polar orthorhombic (Pca21) Hf0.5Zr0.5O2 with Al on 6.25% of the cation sites, Si on 3.12% of the cation sites and compensating vacancies on 1.56% of the O sites (stress-free, one quasi-random Zr15Hf14Al2SiO63 cell) was studied in r2SCAN (remark: the polar phase is strongly distorted), where its mean static permittivity (at fixed strain) equals 28.5, its static permittivity along the long axis a (at fixed strain) equals 19.9, its static permittivity along b (at fixed strain) equals 28.8 and its static permittivity along the polar axis c (at fixed strain) equals 36.8.
Within r2SCAN, tetragonal (P42/nmc) HfO2 doped with 6.25 at.% Si (cation basis) (on a (111) polar-phase template at -2% epitaxial strain, in its own energetically favored orientation, one Hf30Si2O64 quasirandom configuration) (remark: the same calculation in r2SCAN+rVV10 missed its lab check; the tetragonal cell is distorted, and is tetragonal only on average) is found to have a mean static permittivity (at fixed strain) of 28.4, a static permittivity normal to the film (at fixed strain, with its fourfold axis at about 55° to the film's normal) of 21.0, a lowest principal static permittivity (at fixed strain) of 18.3, a middle principal static permittivity (at fixed strain) of 21.6 and a highest principal static permittivity (at fixed strain) of 45.4.
Within HSE06, tetragonal (P42/nmc) HfO2 doped with 25 at.% Sn (cation basis) (relaxed lattice parameters and positions (zero stress), one Hf24Sn8O64 SQS, no configurational averaging) (remark: the same calculation in r2SCAN+rVV10 missed its lab check; the tetragonal cell is distorted, and is tetragonal only on average) is found to have a mean static permittivity (at fixed strain) of 35.9, a lowest principal static permittivity (at fixed strain) of 15.9, a middle principal static permittivity (at fixed strain) of 35.3 and a highest principal static permittivity (at fixed strain) of 56.5.
Within r2SCAN+rVV10, tetragonal (P42/nmc) HfO2 with Sn on 6.25% of the cation sites (clamped to the polar phase's (111) plane at +2% biaxial strain, in its own lowest orientation, one quasi-random Hf30Sn2O64 cell) (remark: this method missed its lab check; the tetragonal cell is distorted, and is tetragonal only on average) is found to have a mean static permittivity (at fixed strain) of 60.3, a static permittivity normal to the film (at fixed strain, with its fourfold axis at about 55° to the film's normal) of 27.8, a lowest principal static permittivity (at fixed strain) of 17.2, a middle principal static permittivity (at fixed strain) of 33.5 and a highest principal static permittivity (at fixed strain) of 130.1.